1. Ge2SnS2Te (space group P3m1): DFT (PBEsol) (remark: doubtful: it relaxed to a cell whose proportions differ from the given one's by over 8%) bulk elastic modulus 47 GPa
2. Pd$_{2}$Sn$_{3}$ (space group No. 164): SG4 bulk elastic modulus 99 GPa
3. B$_{2}$CuIr$_{2}$Sc (space group No. 65): DFT (PBEsol) bulk elastic modulus 223 GPa
4. AuCuZnZr (space group No. 216): DFT (PBEsol) bulk elastic modulus 145 GPa
5. BaLa (space group No. 187): PET-OMat-S (machine-learned potential) bulk elastic modulus 15 GPa
6. CaHfO$_{3}$ (space group No. 74): DFT (PBEsol) bulk elastic modulus 174 GPa
7. NbNi$_{4}$ (space group No. 87): DFT (PBEsol) bulk elastic modulus 231 GPa
8. Cs2Ni4Se3S (space group Amm2): DFT (PBEsol) bulk elastic modulus 39 GPa
9. InS$_{2}$Sc (space group No. 166): DFT (PBEsol) bulk elastic modulus 54 GPa
10. AlAsGa$_{2}$P$_{2}$ (space group No. 44): GFN1-xTB (tight binding) bulk elastic modulus 64 GPa
11. C$_{2}$MoSc (space group No. 194): PET-MAD-S 1.6 (machine-learned potential) bulk elastic modulus 245 GPa
12. F$_{4}$GeIn$_{2}$ (space group No. 139): rVV10 bulk elastic modulus 31 GPa